Simulation summary

Calculations on epsilon1-copper germanide (-1% biaxial strain in the (001) plane) with DFT-r2SCAN yield a largest Cu–ligand distance in the first coordination shell of 2.687 Å and an ε_zz (z normal to the (001) plane) of 1.225 %.
Calculations on Ca2Co2CuO5 (Amm2) with DFT-r2SCAN yield a largest Cu–ligand distance in the first coordination shell of 1.943 Å.
With DFT-r2SCAN, we obtain for Al4CuNiRh2 (Amm2, no. 38) (at 10 GPa) a largest Cu–ligand distance in the first coordination shell of 3.139 Å and a volumetric change of -4.799 %.
Calculations on orthorhombic CuSrO2 (at 10 GPa) with DFT-r2SCAN yield a largest Cu–ligand distance in the first coordination shell of 1.930 Å and a volumetric change of -8.701 %.
Calculations on ZnCu2GeSTe3 (Cm, no. 8) (-1.2% biaxial strain in the (001) plane) with DFT-r2SCAN yield a largest Cu–ligand distance in the first coordination shell of 2.574 Å and an ε_zz (z normal to the (001) plane) of 1.393 %.
Calculations on Sn2NiCuAg4 (Pm, no. 6) (-1% uniaxial strain along [100]) with DFT-r2SCAN yield a largest Cu–ligand distance in the first coordination shell of 3.189 Å.
Calculations on CuBa2O3 (Immm, no. 71) (-0.8% biaxial strain in the (001) plane) with DFT-r2SCAN yield a largest Cu–ligand distance in the first coordination shell of 2.042 Å and an ε_zz (z normal to the (001) plane) of 0.640 %.
Calculations on CuPd2CaSrGe3 (P1, no. 1) (+1% uniaxial strain along [001]) with DFT-r2SCAN yield a largest Cu–ligand distance in the first coordination shell of 2.424 Å and a mean transverse normal strain of -0.483 %.